DFT results

At the DFT-r2SCAN level, slip by 1/3[1-100] on the (0001) plane in indium phosphide (P6_3mc) (glide-set plane) shows a magnitude of the slip displacement vector of 2.407 angstrom.
At the DFT-r2SCAN level, slip by 1/3[-12-10] on the (10-10) plane in gallium nitride (P6_3mc) (cut between planes with d = 1.84 Å, hole carrier density 10×10²⁰ cm⁻³) shows a magnitude of the slip displacement vector of 3.184 angstrom.